Calculated properties

A surface N atom (bonded to 2 H and Si, and to Zr of the adsorbate; 0.1 Å above the adsorbate-free surface's top heavy atom) beside the adsorbed product of the step N-Zr(NMe2)3* + NH3 → N-Zr(NH2)(NMe2)2* + HNMe2 (earlier: Zr(NMe2)4 binds at N-H and loses NMe2 as HNMe2) on β-Si$_3$N$_4$(0001) slab terminated by 6.0 NH$_2$ and 6.0 NH per square nanometer of surface (areal coverage of 0.67 per square nanometer) was studied in PBEsol ΔSCF on r2SCAN+rVV10 geometries (remark: its lab check passed, but had no case like this; the product may have lower forms), where its binding energy E$_b$ of the nitrogen 1s level with respect to the vacuum level of the surface without adsorbates (calibrated to one measured line) equals 402.52 eV and its N 1s BE shift from the substrate signal equals 1.97 eV. An N atom (in C6H16HfN2; bonded to 2 C and Hf; one of 2 alike) of the adsorbed product of the step O-Hf(NEtMe)3* + H → O-Hf(NEtMe)2* + HNEtMe (earlier: Hf(NEtMe)4 binds at O-H and loses NEtMe as HNEtMe) on SiO$_2$(101) (α-cristobalite, single SiOH: 4.9 nm⁻²) (areal coverage of 0.61 per square nanometer) was studied in r2SCAN ΔSCF on r2SCAN+rVV10 geometries (remark: its lab check passed, but had no case like this; the product may have lower forms), where its binding energy E$_b$ of the nitrogen 1s level with respect to the vacuum level of the surface without adsorbates (calibrated to one measured line) equals 402.84 eV.